DFT results

When C3H3AgN2O3S [P21/c] is calculated with r2SCAN+rVV10 shifted to the HSE06 gap, the direct absorption edge (α = 10 μm⁻¹) is 5.55 eV.
When CrTa2O6 [C2/m] is calculated with r2SCAN+U shifted to the HSE06 gap, the direct absorption edge (α = 10 μm⁻¹) is 3.49 eV.
We ran r2SCAN shifted to the HSE06 gap on AgMnSnS4 [Imma] and found that its direct absorption edge (α = 10 μm⁻¹) is 1.11 eV.
We ran r2SCAN+U shifted to the HSE06 gap on Cs2V2O(PO4)2 [P-1] and found that its direct absorption edge (α = 10 μm⁻¹) is 5.79 eV.
We ran r2SCAN+U shifted to the HSE06 gap on TiV15O24 [P1] and found that its direct absorption edge (α = 10 μm⁻¹) is 1.76 eV.
When C18H13ClN2O [P-1] is calculated with r2SCAN+rVV10 shifted to the HSE06 gap, the direct absorption edge (α = 10 μm⁻¹) is 2.80 eV.
When C13H15AlN2 [P-1] is calculated with r2SCAN+rVV10 shifted to the HSE06 gap, the direct absorption edge (α = 10 μm⁻¹) is 4.61 eV.
When MgW2O6 [Pmn21] is calculated with r2SCAN+U shifted to the HSE06 gap, the direct absorption edge (α = 10 μm⁻¹) is 1.48 eV.
We ran r2SCAN+U shifted to the HSE06 gap on Sr2La2Cr3MoO12 [C2/m] and found that its direct absorption edge (α = 10 μm⁻¹) is 3.04 eV.
We ran r2SCAN+rVV10 shifted to the HSE06 gap on C14H18Ag2I4N2 [P-1] and found that its direct absorption edge (α = 10 μm⁻¹) is 3.57 eV.
When Rb2Fe2Cl7 [C2/m] is calculated with r2SCAN+U+rVV10 shifted to the HSE06 gap, the direct absorption edge (α = 10 μm⁻¹) is 1.25 eV, the absorption coefficient at 589 nm from direct transitions is 0.00 per μm and the theoretical maximum power conversion efficiency of a 0.5 μm thick solar cell from direct absorption is 7.5 %.
When CsAg(NO3)2 [C2/m] is calculated with r2SCAN shifted to the HSE06 gap, the direct absorption edge (α = 10 μm⁻¹) is 5.59 eV.
We ran r2SCAN shifted to the HSE06 gap on Cs2Pb3 [C2/c] and found that its direct absorption edge (α = 10 μm⁻¹) is 0.42 eV.
When LiTlUSe3 [Cmcm] is calculated with r2SCAN+rVV10 shifted to the HSE06 gap, the direct absorption edge (α = 10 μm⁻¹) is 3.30 eV.
We ran r2SCAN+U shifted to the HSE06 gap on SrMn3O(PO4)3 [P21/m] and found that its direct absorption edge (α = 10 μm⁻¹) is 3.45 eV.
We ran r2SCAN+rVV10 shifted to the HSE06 gap on RbAuBr3 [C2/m] and found that its direct absorption edge (α = 10 μm⁻¹) is 1.11 eV.